{"formula": "amorphous hydrogenated silicon carbonitride (a-SiCN:H) containing 39 at.% hydrogen (Si36N22C28H54 model)", "case": "reaction Si-CH3 + H2 → Si-H + CH4 of one molecule with one Si-CH3 bond, at one 1.87 Å bond picked as typical, with the attacked Si bonded to 1 H and 3 C, and the leaving C to 3 H and 1 Si at angles of 105°, 113° and 114° to the bond, in the product", "xc": "r²SCAN+rVV10", "remark": "the glass is a bond-switching model", "distance between the attacked Si and the attacking H of the molecule [Å]": 1.49}
{"formula": "zinc-blende GaAs", "sg": "F-43m", "case": "interstitial Al", "xc": "hybrid DFT (HSE06)", "remark": "a charge may not be stable; a lower state may be missing; this method missed its lab check", "highest stable charge q [e]": 3}
{"formula": "bixbyite In2O3", "case": "copper at the indium position, 6-coordinate In site, mean In–O bond length 2.19 Å, spin-only moments 2 μB (charge 0) and 1 μB (charge -1), charge 0 in a higher-lying local minimum", "xc": "HISS", "remark": "such values missed their lab check", "vertical emission energy for recombination of a conduction band electron with the defect in charge state 0 [eV]": 0.99, "vertical absorption energy for exciting an electron from the defect at charge -1 to the conduction band [eV]": 3.07}
{"formula": "bond scission of adsorbed Si3H8 that gives SiH3SiH2* and SiH3* on Si-terminated MoSi2(112) with the tetragonal crystal structure", "xc": "optB88-vdW//rev-vdW-DF2", "remark": "not checked against measurements", "energy of reaction with all species adsorbed separately [eV]": -1.29}
{"formula": "hexagonal CaPt5", "sg": "P6/mmm", "case": "DFT-r2SCAN optimised crystal structure", "xc": "r²SCAN + SOC", "⟨vF⟩ [×10⁵ m/s]": 5.51}
{"formula": "monoclinic HfO2", "case": "phosphorus at the oxygen position, O site with Hf coordination number 3 and average bond distance 2.08 Å, supercell moment 1 μB for charge 0, 0 μB for charge -1", "xc": "HISS", "remark": "one charge is never the lowest (negative U); such values missed their lab check", "vertical emission energy for recombination of a conduction band electron with the defect in charge state 0 [eV]": 1.66, "vertical absorption energy for exciting an electron from the defect at charge -1 to the conduction band [eV]": 3.68}
{"formula": "Rh", "sg": "Fm-3m", "case": "free-standing 3.04 nm thick (100) film, 16 atomic layers, 300 K, current along [001]", "xc": "PBEsol on rescaled r²SCAN geometries", "remark": "not checked against measurements", "Sharvin conductance per width GSh/W at a Fermi-level offset of -0.2 eV [G₀/nm]": 72.9, "Sharvin conductance per width GSh/W at a Fermi-level offset of -0.1 eV [G₀/nm]": 73.6, "Sharvin conductance per width GSh/W at a Fermi-level offset of +0.1 eV [G₀/nm]": 74.2, "Sharvin conductance per width GSh/W at a Fermi-level offset of +0.2 eV [G₀/nm]": 76.0}
{"formula": "methyl-terminated amorphous SiO2 with residual OH (2.8 Si-CH3 and 1.4 OH per nm²), a model of SiOCH", "case": "RuO4 adsorbed on a full inhibitor layer of (dimethylamino)trimethylsilane (bound by SiMe3(NMe2) + H* → SiC3H9* + C2H7N; 0.7 per nm²), surface cell area 1.45 nm²", "xc": "transition-state theory on ωB97M-V//r²SCAN+rVV10", "remark": "not checked against measurements; one patch of a glass that a learned potential made; the slab may have a lower form; with estimated vibrations", "activation energy for molecular desorption from the Arrhenius equation at 250 °C [eV]": 0.47, "log10[k_des,mol (s⁻¹)] at 150 °C": 9.8, "log10[k_des,mol (s⁻¹)] at 250 °C": 10.9, "log10[k_des,mol (s⁻¹)] at 350 °C": 11.6}
{"formula": "a-Si3N4 with 4.3 NH2/nm² and 4.3 NH/nm²", "case": "reaction N-H* + HfCp(NMe2)3 → N-Hf(C5H5)(NMe2)2* + HNMe2 (HfCp(NMe2)3 = (cyclopentadienyl)tris(dimethylamido)hafnium) at a full inhibitor layer of 2,2,6,6-tetramethyl-3,5-heptanedione (enol) (bound by Hthd + NH2* → C11H19O2* + NH3; 1.7 per nm²), less one molecule per cell,, surface cell area 1.16 nm²", "xc": "optB88-vdW//r²SCAN+rVV10", "remark": "not checked against measurements; its edge-sharing tetrahedra may be unusually reactive; one patch of a glass that a learned potential made; the reference layer relaxed to a lower form; the slab has a lower form", "ΔETS (vs. separated reactants) [eV]": -0.20, "ETS − EIS, with the adsorbed state as initial state (IS) [eV]": 1.02, "inhibitor-induced shift in transition-state energy (inhibited minus uninhibited surface, each at its best site) [eV]": 0.41, "reaction energy to the adsorbed products, relative to the separated reactants [eV]": -0.55, "ΔEr for non-interacting reactants going to non-interacting products [eV]": -0.72}
{"formula": "Ru", "sg": "P63/mmc", "case": "(10-11) surface, unreconstructed, terrace ending in a close pair of planes", "xc": "RPBE on rescaled PBEsol geometries", "remark": "not checked against measurements", "work function [eV]": 4.74, "experimental value": "Ru (hcp, P63/mmc): work function 4.71 eV (298 K)"}
{"formula": "Ti(NH)Cl2 + H → Ti(NH)Cl + HCl reaction with all species adsorbed on N/Ti-terminated TiN(100)", "xc": "r²SCAN+rVV10//rev-vdW-DF2", "remark": "the same calculation in rev-vdW-DF2 missed its lab check; the path may rise further; a much lower path may exist; only an estimate, as no saddle converged; a reactant or product has no intact minimum", "Ea relative to separately adsorbed reactants [eV]": 2.73}
{"formula": "gaseous P(O)H", "case": "name: hydridooxophosphorus", "xc": "ωB97M-V without VV10//ωB97X-D3(BJ)", "total dipole moment [D]": 2.41}
{"formula": "reaction PbF3(g) + e⁻ → PbF2⁺(g) + F⁻(g) + e⁻", "xc": "B2GP-PLYP-D3(BJ)//ωB97X-D3(BJ)", "remark": "not checked against measurements", "thermochemical onset at 0 K [eV]": 9.48}
{"formula": "CHCCHC* + O* -> CCHCC* + OH* on Co (0001)", "xc": "harmonic transition-state theory on rev-vdW-DF2", "remark": "this method missed its lab check on barriers", "log10 of the forward reaction rate per site in s⁻¹ at unit coverages and 200 °C": -2.1, "log10 of the forward reaction rate per site in s⁻¹ at unit coverages and 300 °C": 0.6, "log10 of the forward reaction rate per site in s⁻¹ at unit coverages and 400 °C": 2.5, "log10 of the backward rate constant in site⁻¹ s⁻¹ at 300 °C and unit coverages": 6.1}
{"formula": "the reaction 2 [Al(CH3)2Cl]2(g) + NiCl2(g) → NiAl(s) + 3 Al(CH3)Cl2(g) + 5 CH3(g)", "xc": "ωB97M(2) with measured sublimation enthalpies and rev-vdW-DF2's formation energy of the solid", "remark": "the same calculation in ωB97M-V missed its lab check", "ΔH_rxn(298 K) [eV]": 7.17}
{"formula": "Ge", "case": "aluminum in an interstitial position, charge state +1, free-carrier scattering neglected, defect concentration 1 × 10²⁰ cm⁻³", "xc": "HSE06 (partly with r²SCAN force constants) + T-matrix and Boltzmann transport", "remark": "the same calculation in r2SCAN missed its lab check on dopants that give free carriers; from a small supercell, whose images affect the defect strongly", "κL (300 K, massless defect, IFC perturbation only) [W/m-K]": 47.8}
{"formula": "amorphous Al2O3 surface with OH at an areal density of 7.2 nm⁻²", "case": "N atom (in NH2; bonded to 2 H, and to O of the surface; accepting an H bond from O) of reacted NH (turned into NH2 (with H from the slab, on O)), θ = 0.90 nm⁻²", "xc": "HSE06 ΔSCF on r²SCAN+rVV10 geometries", "remark": "one small patch, and a learned potential made the glass; the surface is metastable, as it has a lower form; other products may be lower", "N 1s BE (vs. E_vac of the adsorbate-free surface, one-point calibration to experiment) [eV]": 406.01}
{"formula": "gas-phase reaction BiH2(NEt2) → BiH2 + NEt2", "xc": "ωB97M(2)//PBE0-D3(BJ)", "remark": "not checked against measurements", "bond dissociation enthalpy at 298 K [kJ mol⁻¹]": 165.4}
{"formula": "an extra La atom in hydrogenated amorphous carbon (a-C:H) with 36% H", "case": "charge +1, mean over cells' lowest sites", "xc": "DFT (r2SCAN)", "remark": "this method missed its lab check; the glass is a bond-switching model", "shortest interatomic distance from La [Å]": 2.28}
{"formula": "Ir(111) clean surface", "case": "reaction Cl* + H* → HCl (ligand's removal by adsorbed hydrogen; following HCl → Cl* + H*), 1.02 nm² supercell", "xc": "rev-vdW-DF2//r²SCAN+rVV10", "remark": "not checked against measurements", "activation energy barrier (Ea) [eV]": 1.07, "activation energy of the reverse reaction starting from the adsorbed products [eV]": 0.03, "ΔE‡_overall, largest rise from any state to a subsequent one, desorption step included [eV]": 1.26}
{"formula": "gas-phase dissociative electron attachment e⁻ + HfCl(OMe)2 → HfCl(OMe) + OCH3⁻", "xc": "r²SCAN-D4//ωB97X-D3(BJ)", "remark": "not checked against measurements; the spin-orbit correction may lower a closed shell slightly too much", "thermochemical onset at 0 K [eV]": 3.78}
{"formula": "Re adatom on freestanding O-doped divacancy graphene with 4 O atoms substituted at the vacancy edge", "xc": "r²SCAN+rVV10", "remark": "this method missed its lab check; a second code binds it more weakly; a lower state that displaces an atom of the sheet isn't counted", "−ΔE_ads at the most stable site, relative to the free atom [eV]": 2.75}
{"formula": "gaseous NH3", "case": "name: ammonia", "xc": "ωB97X-D3(BJ)", "vibrational zero-point energy [eV]": 0.940}
{"formula": "H2Se adsorbed on hydroxylated m-ZrO2(-111), 4.5 bridging OH nm⁻²", "case": "coverage 0.75 per nm², reacted: split into SeH (on Zr) and H (on O), 1 Se-H bond opened", "xc": "HSE06-D3//r²SCAN+rVV10", "remark": "not checked against measurements; other products may be lower", "reactive adsorption energy from the gas (negative if exothermic) [eV]": -1.57}